First-principles data

hexagonal Ni3InH (#194) by GGA-PBE → density 8.96 g/cm^3, decomposition energy ΔE_d (compound minus competing phases) -29 meV/atom, cohesive energy 3.89 eV per atom, total DOS at the Fermi energy 0.39 per eV per atom
cubic Tl3AsI6 (#225) by r2SCAN+rVV10 → density 5.68 g/cm^3, decomposition energy ΔE_d (compound minus competing phases) 128 meV/atom, cohesive energy 2.27 eV per atom
rhombohedral YFeCoH6 (#160) by r²SCAN → density 4.88 g/cm^3, decomposition energy ΔE_d (compound minus competing phases) 123 meV/atom, cohesive energy 3.31 eV per atom
monoclinic Na2Co5I12 (#10) by r2SCAN+U → density 4.65 g/cm^3, decomposition energy ΔE_d (compound minus competing phases) 24 meV/atom
D022 VNi3 (#139) by GGA-PBE → density 8.39 g/cm^3, decomposition energy ΔE_d (compound minus competing phases) -46 meV/atom, cohesive energy 5.16 eV per atom, total DOS at the Fermi energy 0.63 per eV per atom
MgBe2H6 (C2/c) by r²SCAN → density 1.03 g/cm^3, decomposition energy ΔE_d (compound minus competing phases) 17 meV/atom, cohesive energy 2.72 eV per atom
monoclinic La2ZnNiO5 (#10) by r2SCAN+U → density 6.88 g/cm^3, decomposition energy ΔE_d (compound minus competing phases) 80 meV/atom
Sc2Be3C3 (P63/mmc) by r2SCAN+rVV10 → density 3.34 g/cm^3, decomposition energy ΔE_d (compound minus competing phases) -38 meV/atom, cohesive energy 5.93 eV per atom, total DOS at the Fermi energy 0.02 per eV per atom
tetragonal YbPo2 (#140) by r²SCAN → density 9.83 g/cm^3, cohesive energy 3.10 eV per atom, total DOS at the Fermi energy 0.38 per eV per atom
monoclinic PdBrCl (#5) by r2SCAN+rVV10 → density 4.91 g/cm^3, decomposition energy ΔE_d (compound minus competing phases) 28 meV/atom, cohesive energy 2.94 eV per atom
hexagonal LiVB4 (#191) by r²SCAN → density 3.31 g/cm^3, cohesive energy 5.67 eV per atom, total DOS at the Fermi energy 0.14 per eV per atom
triclinic FeHfF6 (#2) by r²SCAN → density 4.79 g/cm^3, decomposition energy ΔE_d (compound minus competing phases) 19 meV/atom, cohesive energy 5.45 eV per atom
hexagonal ScMgGa (#189) by r²SCAN → density 3.87 g/cm^3, decomposition energy ΔE_d (compound minus competing phases) 1 meV/atom, cohesive energy 3.33 eV per atom, total DOS at the Fermi energy 0.15 per eV per atom
orthorhombic Mg2MnO4 (#65) by r2SCAN+U → density 3.86 g/cm^3 [lab value: Mg2MnO4 (Fd-3m): density = 3630 kg/m³]
orthorhombic RbTlS (#62) by r2SCAN+rVV10 → density 5.52 g/cm^3, decomposition energy ΔE_d (compound minus competing phases) -56 meV/atom, cohesive energy 2.97 eV per atom
AgNbO3 (R3c) by r²SCAN → density 6.73 g/cm^3, decomposition energy ΔE_d (compound minus competing phases) 15 meV/atom, cohesive energy 5.64 eV per atom [lab value: AgNbO3 (phase not stated): density = 6.8 g/cm³ (theoretical (X-ray) density)]